Within hybrid DFT (HSE06), TaSi3CGe3 (space group Pmm2, no. 25) is found to have a DOS within ~0.2 eV of E_F of 0.263 states/eV per atom.
Within rSCAN, RuPb4P4 (space group P1, no. 1) is found to have a DOS within ~0.2 eV of E_F of 0.191 states/eV per atom.
AgCuAl (space group P-3m1, no. 164) (constrained to the PtCuAl lattice) was studied in hybrid DFT (HSE06), where its DOS within ~0.2 eV of E_F equals 0.163 states/eV per atom.
Within rVV10, Mg3Cu2In (space group P4/mmm, no. 123) is found to have a DOS within ~0.2 eV of E_F of 0.313 states/eV per atom.
Within optB88-vdW, VPbO2 (space group R-3m, no. 166) (+2% [11-20] uniaxial strain, lateral dimensions fixed) is found to have a DOS within ~0.2 eV of E_F of 0.935 states/eV per atom, an average v_F of 2.212 10⁵ m/s, a near-E_F spin polarization of 90.46 % and a maximum local spin moment of 1.684 μB.
Within DFT (r2SCAN), AuSn2In (space group I4/mmm, no. 139) is found to have a DOS within ~0.2 eV of E_F of 0.386 states/eV per atom, a direction-averaged Drude plasma frequency of 8.517 eV, a ħω_p,ab of 8.425 eV, an ω_p ∥ c of 8.698 eV, a direction-averaged ρλ of 9.392 10⁻¹⁶ Ω m² and an in-plane ρλ product of 9.523 10⁻¹⁶ Ω m².
Hf4N (space group Pm-3m) (-0.75% uniaxial strain along [001]) was studied in hybrid DFT (HSE06), where its DOS within ~0.2 eV of E_F equals 0.771 states/eV per atom, its energy difference ΔE with respect to the unstrained lattice equals 0.548 meV per atom and its longitudinal stress in uniaxial tension (+) or compression (−) equals -1.360 GPa.
YZr3N4 (space group Pm-3m, no. 221) was studied in WC, where its DOS within ~0.2 eV of E_F equals 0.297 states/eV per atom.
Within vdW-DF3-opt2, 1T-titanium(IV) selenide (space group P-3m1, no. 164) (+1.2% uniaxial deformation along [11-20]) is found to have a DOS within ~0.2 eV of E_F of 0.312 states/eV per atom, an average v_F of 3.508 10⁵ m/s, an energy difference ΔE with respect to the unstrained lattice of 0.991 meV per atom and a longitudinal stress in uniaxial tension (+) or compression (−) of 1.289 GPa.
Within DFT (LDA), SrPdCuGe2 (space group I-4m2, no. 119) (pressure: 4 GPa) is found to have a DOS within ~0.2 eV of E_F of 0.462 states/eV per atom.
Within DFT (PBEsol), MnCo2Ga3 (space group P4/mmm, no. 123) (-1.2% (110) biaxial strain) is found to have a DOS within ~0.2 eV of E_F of 0.433 states/eV per atom, a near-E_F spin polarization of -5.11 %, a maximum local spin moment of 2.279 μB, an energy difference ΔE with respect to the unstrained lattice of 3.225 meV per atom and a mean in-plane stress (negative in compression) of -3.724 GPa.
Within DFT (PBEsol), Cr2Ta2C3 (space group C2/m, no. 12) ((010) biaxial strain, ε_∥ = +3%, ε_⊥ = 0) is found to have a DOS within ~0.2 eV of E_F of 0.502 states/eV per atom, an energy difference ΔE with respect to the unstrained lattice of 36.43 meV per atom and a mean in-plane stress (negative in compression) of 16.88 GPa.
CaYIr2Ga (space group Imm2, no. 44) (strained +4.5% in shear between [001] and [100]) was studied in HISS, where its DOS within ~0.2 eV of E_F equals 0.389 states/eV per atom, its energy difference ΔE with respect to the unstrained lattice equals 5.927 meV per atom and its shear stress equals 2.095 GPa.
Mg3Sr (space group Fm-3m, no. 225) was studied in optB88-vdW, where its DOS within ~0.2 eV of E_F equals 0.697 states/eV per atom and its average v_F equals 5.115 10⁵ m/s.
Within hybrid DFT (HSE06), Nb2NiAl3 (space group R-3m) is found to have a DOS within ~0.2 eV of E_F of 0.388 states/eV per atom, a G_VRH of 119.4 GPa, an aggregate Young's modulus Y (VRH) of 290.5 GPa, an elastic modulus C11 of 323.9 GPa, an elastic modulus C12 of 73.60 GPa and an elastic modulus C13 of 99.56 GPa.
Within GW (G0W0 from PBEsol), B2 VRu (+4.5% [111] uniaxial strain, lateral dimensions fixed) is found to have a DOS within ~0.2 eV of E_F of 1.885 states/eV per atom and an average v_F of 2.409 10⁵ m/s.
Within TM, TiAuZn (space group P63/mmc, no. 194) is found to have a DOS within ~0.2 eV of E_F of 0.582 states/eV per atom.
Co5Li (space group P4/mmm) was studied in HSEsol, where its DOS within ~0.2 eV of E_F equals 0.468 states/eV per atom, its near-E_F spin polarization equals -57.50 % and its maximum local spin moment equals 1.997 μB.
PtPdGeSi (space group Pmn21, no. 31) (constrained to the PtNiGeSi lattice) was studied in hybrid DFT (HSE06), where its DOS within ~0.2 eV of E_F equals 0.201 states/eV per atom.
Within DFT (PBEsol), BaCuTe2 (space group I-4m2, no. 119) is found to have a DOS within ~0.2 eV of E_F of 0.550 states/eV per atom, an average v_F of 3.907 10⁵ m/s, a G_VRH of 21.96 GPa, an aggregate Young's modulus Y (VRH) of 57.28 GPa, an elastic modulus C11 of 85.05 GPa and an elastic modulus C12 of 29.96 GPa.
Within DFT (LDA), Ba2In3Ge (space group R-3m, no. 166) is found to have a DOS within ~0.2 eV of E_F of 0.418 states/eV per atom, a G_VRH of 29.17 GPa, an aggregate Young's modulus Y (VRH) of 71.82 GPa, an elastic modulus C11 of 88.53 GPa, an elastic modulus C12 of 27.08 GPa and an elastic modulus C13 of 24.78 GPa.
Within DFT (r2SCAN), SrAl2 (space group I41/amd, no. 141) is found to have a DOS within ~0.2 eV of E_F of 0.595 states/eV per atom, a direction-averaged Drude plasma frequency of 3.949 eV, a ħω_p,ab of 4.345 eV, an ω_p ∥ c of 3.005 eV, a direction-averaged ρλ of 16.54 10⁻¹⁶ Ω m² and an in-plane ρλ product of 13.50 10⁻¹⁶ Ω m².
ZnPtAs (space group F-43m, no. 216) was studied in DFT (r2SCAN), where its DOS within ~0.2 eV of E_F equals 0.370 states/eV per atom, its average v_F equals 8.060 10⁵ m/s, its direction-averaged Drude plasma frequency equals 6.274 eV and its direction-averaged ρλ equals 10.89 10⁻¹⁶ Ω m².
Os2N (space group P63/mmc, no. 194) was studied in TM, where its DOS within ~0.2 eV of E_F equals 0.656 states/eV per atom.
Within vdW-DF-cx, Co2ZnGe2 (space group P-3m1, no. 164) is found to have a DOS within ~0.2 eV of E_F of 0.675 states/eV per atom.
Within rSCAN, ScInSb2Te6 (space group R3m, no. 160) (constrained to the ScBiSb2Te6 lattice) is found to have a DOS within ~0.2 eV of E_F of 0.139 states/eV per atom.
Zr2TiIr2In3 (space group Amm2, no. 38) was studied in v2-sregTM (remark: doubtful), where its DOS within ~0.2 eV of E_F equals 0.337 states/eV per atom.
Within BEEF-vdW, YPd3Al2 (space group P6/mmm, no. 191) is found to have a DOS within ~0.2 eV of E_F of 0.574 states/eV per atom.
Within TM, ScAgCd2 (space group Fm-3m, no. 225) (+0.8% (111) biaxial strain) is found to have a DOS within ~0.2 eV of E_F of 0.439 states/eV per atom, an average v_F of 5.628 10⁵ m/s, an energy difference ΔE with respect to the unstrained lattice of 1.106 meV per atom and a mean in-plane stress (negative in compression) of 1.513 GPa.
Within mBEEF, ZrIrGe (space group P-6m2, no. 187) is found to have a DOS within ~0.2 eV of E_F of 0.691 states/eV per atom and an average v_F of 3.881 10⁵ m/s.
Ir2RhAl3 (space group Cmmm, no. 65) was studied in PBEsol+SOC (remark: doubtful: the average over energy may be far from the value at the Fermi level itself, and can even change the other way), where its DOS within ~0.2 eV of E_F equals 0.331 states/eV per atom.
Ir4Ga3Zn (space group P4/mmm, no. 123) was studied in DFT (PBEsol), where its DOS within ~0.2 eV of E_F equals 0.186 states/eV per atom, its G_VRH equals 95.41 GPa, its aggregate Young's modulus Y (VRH) equals 253.3 GPa, its elastic modulus C11 equals 369.3 GPa, its elastic modulus C12 equals 182.9 GPa and its elastic modulus C13 equals 183.7 GPa.